Q: What does r²SCAN+rVV10 on rescaled rev-vdW-DF2 geometries give for inward H transport at the spin-polarized, ferromagnetic Co(0001) surface (H coverage 10.5 nm⁻² (5 per cell), least strongly bound atom, lowest-energy subsurface site at depth ≤ 2.15 Å → lowest-energy site at depth 2.15–4.3 Å, others stay on the surface) (remark: not checked against measurements)?
A: The effective barrier for the overall process, ZPE not included is 0.70 eV.

Q: What does RPBE on rescaled rev-vdW-DF2 geometries give for the outward B diffusion step at the TiSi(210) surface terminated by Si and Ti (axes b < c < a, 1.0 B atoms/nm², from its most stable site 2.15 to 4.3 Å deep to that up to 2.15 Å deep) (remark: not checked against measurements)?
A: The effective barrier for the overall process, ZPE not included is 1.80 eV.

Q: What does rev-vdW-DF2 give for O diffusing outward at the Ru(0001) surface (10.5 at./nm² of adsorbed O (6 per simulation cell), weakest-bound atom migrating from the deeper (2.15–4.3 Å) to the shallower (≤ 2.15 Å) subsurface region, most stable site in each, others as surface spectators) (remark: not checked against measurements)?
A: The effective barrier for the overall process, ZPE not included is 1.28 eV, the zero-point vibrational energy (ZPVE) correction to the barrier height is -0.04 eV and the pre-exponential factor at 300 °C is 9.5e+12 s⁻¹.

Q: What does RPBE//r²SCAN+rVV10 give for the etch step *W + *I → WI(g) (the W is an adatom, and takes I from the terrace) on W(110) whose terrace holds 0.9 I atoms per nm² (periodic surface cell, 1.13 nm² in area) (remark: not checked against measurements; a higher saddle may lie on the way; the open-shell product is less sure; the saddle may be that of another motion)?
A: The overall activation energy with desorption included, taken as the largest climb from any state to a later one is 6.42 eV.

Task: estimate the BEEF-vdW on rescaled rev-vdW-DF2 geometries result for inward O diffusion at stepped Rh(211) (O coverage 5.6 nm⁻² (4 per cell), least strongly bound atom, lowest-energy subsurface site at depth ≤ 2.15 Å → lowest-energy site at depth 2.15–4.3 Å, others stay on the surface) (remark: not checked against measurements).
Answer: effective barrier for the overall process, ZPE not included 1.74 eV

Q: What does RPBE//r²SCAN+rVV10 give for the reaction O-H* + SiH3(NiPr2) → O-SiH3* + HNiPr2 (first ligand exchange) on hydroxylated ZnO(10-10) (wurtzite) with 3.0 terminal OH, 3.0 bridging OH and 3.0 H2O per square nanometre (slab model with a 1.34 nm² lateral cell) (remark: r2SCAN+rVV10 missed its lab check on barriers; a higher saddle may lie on the way; a lower path may exist; the path ends above the lowest product, and the step's own rise may be far lower; the saddle covers only a later part of the step; the saddle may be that of another motion)?
A: The overall reaction barrier, maximum energy rise from any state to a subsequent state, including product desorption is 0.86 eV.

Q: What does rev-vdW-DF2 give for outward diffusion of N at the ferromagnetic Ni(111) surface (2.1 N atoms/nm², from the lowest-energy site at a depth of 2.15–4.3 Å to the lowest-energy site within 2.15 Å below the surface) (remark: this method missed its lab check)?
A: The effective barrier for the overall process, ZPE not included is 1.63 eV, the zero-point vibrational energy (ZPVE) correction to the barrier height is -0.01 eV and the pre-exponential factor at 300 °C is 7e+12 s⁻¹.

Q: What does HSE06-D3(BJ)//r²SCAN+rVV10 give for the ligand transfer F* + NbCl5 → Cl* + NbFCl4, which hands Cl to a top Al atom (originally bonded to 6 F) on α-AlF3(01-12) at its sixfold-coordinated site (periodic surface cell, 1.92 nm² in area) (remark: r2SCAN+rVV10 missed its lab check on barriers; a higher saddle may lie on the way; a lower path may exist; a more strongly bound state lies off this path)?
A: The overall activation energy with desorption included, taken as the largest climb from any state to a later one is 1.81 eV.

Q: What does rev-vdW-DF2 give for P in-diffusion at the Mo/Si-terminated tetragonal MoSi2(110) surface (phosphorus at 1.9 atoms/nm², surface-to-subsurface, from the lowest-energy surface site to the lowest-energy site 2.15–4.3 Å deep) (remark: not checked against measurements; a lower route may have been missed; the saddle leads to a state with a displaced host atom)?
A: The effective barrier for the overall process, ZPE not included is 6.75 eV, the zero-point vibrational energy (ZPVE) correction to the barrier height is 0.01 eV and the pre-exponential factor at 300 °C is 1.8e+12 s⁻¹.

Task: estimate the HSE06-D3(BJ)//r²SCAN+rVV10 result for the ligand transfer F* + Al(NMe2)3 → NMe2* + AlF(NMe2)2, which hands NMe2 to a top Li atom (originally bonded to 5 F) on LiF surface with (100) orientation (periodic surface cell, 1.18 nm² in area) (remark: r2SCAN+rVV10 missed its lab check on barriers; a higher saddle may lie on the way; a lower path may exist; a surface atom is also pulled from its site; the product has a lower form; the saddle may be that of another motion).
Answer: overall activation energy with desorption included, taken as the largest climb from any state to a later one 4.35 eV

Task: estimate the r²SCAN+rVV10 result for the etch step *TaO + *Cl → TaOCl(g) (the Ta is an adatom, and takes Cl from the terrace) on Ta(110) whose terrace holds 4.9 Cl atoms per nm² (periodic surface cell, 1.23 nm² in area) (remark: not checked against measurements; a higher saddle may lie on the way; other bonds change too; the open-shell product is less sure).
Answer: overall activation energy with desorption included, taken as the largest climb from any state to a later one 5.75 eV

Q: What does HSE06-D3(BJ)//r²SCAN+rVV10 give for the ligand transfer F* + AlCl(CH3)2 → Cl* + AlF(CH3)2, which hands Cl to a top Hf atom (originally bonded to 6 F) on HfF4 surface with (100) orientation (periodic surface cell, 1.52 nm² in area) (remark: r2SCAN+rVV10 missed its lab check on barriers; a higher saddle may lie on the way; a lower path may exist; a more strongly bound state lies off this path)?
A: The overall activation energy with desorption included, taken as the largest climb from any state to a later one is 1.74 eV.

Task: estimate the HSE06-D3(BJ)//r²SCAN+rVV10 result for the etch step *Ti + *OH + HBr(g) → *Ti-Br + H2O(g) (HBr turning OH into H2O; once the site has reacted with 1 HBr) on bare anatase TiO2(101) (1.16 nm² cell) (remark: not checked against measurements; a higher saddle may lie on the way; includes a rearrangement after desorption; the barrier may be largely the molecule's release from another site).
Answer: effective barrier (largest energy rise from an earlier to a later state along the pathway, including desorption) 0.71 eV

Q: What does rev-vdW-DF2//r²SCAN+rVV10 give for the etch step *Ga + *PH2 + HBr(g) → *Ga-Br + PH3(g) (HBr turning PH2 into PH3; once the site has reacted with 2 HBr) on bare GaP(110) (1.25 nm² cell) (remark: not checked against measurements; a better way to the gas may need less; a higher saddle may lie on the way; the saddle covers only a later part of the step)?
A: The overall activation energy with desorption included, taken as the largest climb from any state to a later one is 0.88 eV.

Q: What does HSE06-D3(BJ)//r²SCAN+rVV10 with a ωB97M-V cluster correction give for the reaction N-TaCl4* + N2H4 → N-TaCl3(NHNH2)* + HCl (co-reactant's ligand exchange; following N-H* + TaCl5 → N-TaCl4* + HCl; the grafted Ta is bonded to one N of the surface; one surface proton has also moved) on β-Si3N4(0001) with respective NH2 and NH surface densities of 6.0 and 6.0 nm⁻² (simulation box cross-sectional area: 1.50 nm2) (remark: r2SCAN+rVV10 missed its lab check on barriers; a higher saddle may lie on the way; other bonds change too; the path ends above the lowest product, and the step's own rise may be far lower)?
A: The effective barrier with desorption included (largest climb from any state to a later one along the reaction path) is 2.26 eV.

Task: estimate the rev-vdW-DF2//r²SCAN+rVV10 result for the reaction O-In(acac)2* + H2O → O-In(OH)(acac)* + Hacac (co-reactant's ligand exchange; following O-H* + In(acac)3 → O-In(acac)2* + Hacac; the grafted In is bonded to two O of the surface) on OH-terminated amorphous InGaZnO4 (6.9 OH/nm²) (slab model with a 1.16 nm² lateral cell) (remark: r2SCAN+rVV10 missed its lab check on barriers; a higher saddle may lie on the way; one patch of a glass that a learned potential made; the path ends above the lowest product, and the step's own rise may be far lower).
Answer: overall reaction barrier, maximum energy rise from any state to a subsequent state, including product desorption 1.97 eV